{"compound": "NaCd2InSe2S2", "space_group": "Fmm2", "method": "PBEsol", "lowest zone-center optical phonon frequency (negative if imaginary) [cm-1]": 48.99}